| formula | space group | system | theory | result |
|---|---|---|---|---|
| MoNi2 | P6/mmm | (11-20) surface, 10.1 Å film | r2SCAN | density of states within about 0.2 eV of the Fermi energy 1.109 states/eV per atom |
| orthorhombic CrRu2 | Pnma, orthorhombic | (100) slab, 5.1 Å film | rev-vdW-DF2 | density of states within about 0.2 eV of the Fermi energy 1.256 states/eV per atom |
| Hf2RhZn | - | (110)-oriented film, about 9 Å thick | HSEsol | density of states within about 0.2 eV of the Fermi energy 0.535 states/eV per atom |
| BaSnBi2 | Cmcm | (001) surface, 9.0 Å film | PBEsol | density of states within about 0.2 eV of the Fermi energy 0.544 states/eV per atom |
| tetragonal ThPt2 | I4/mmm, tetragonal | (001) slab, 14.3 Å film | r2SCAN | density of states within about 0.2 eV of the Fermi energy 0.312 states/eV per atom |
| trigonal Ni2Zn2Ge | P-3m1, trigonal | (10-10) slab, 3.4 Å film | r2SCAN | density of states within about 0.2 eV of the Fermi energy 0.545 states/eV per atom |
| tetragonal Zr5FeZn4 | P4/mmm, tetragonal | (110) slab, 9.2 Å film | r2SCAN+rVV10 | density of states within about 0.2 eV of the Fermi energy 0.570 states/eV per atom; spin polarization near the Fermi level -8.05 %; maximum local spin moment 2.168 μB |
| hexagonal Ti3Co2Al3 | P-62m, hexagonal | - | vdW-DF-cx | density of states within about 0.2 eV of the Fermi energy 0.503 states/eV per atom |
| monoclinic PdAuAg4 | C2/m, monoclinic | (100) slab, 12.8 Å film | HSE06 | density of states within about 0.2 eV of the Fermi energy 0.247 states/eV per atom |
| LaY4Au5 | - | (110)-oriented film, about 10 Å thick, with Cu for the outermost Au | HSEsol | density of states within about 0.2 eV of the Fermi energy 0.736 states/eV per atom |
| tetragonal LaIrAl3 | I4mm, tetragonal | (100) slab, 6.4 Å film | BLYP | density of states within about 0.2 eV of the Fermi energy 0.729 states/eV per atom |
| tetragonal CaFe2SiP | I4mm, tetragonal | - | PBEsol | density of states within about 0.2 eV of the Fermi energy 0.809 states/eV per atom; G_VRH 88.91 GPa; Young's modulus E in the Hill approximation 214.3 GPa; C11 261.9 GPa; C12 79.49 GPa; C13 69.18 GPa |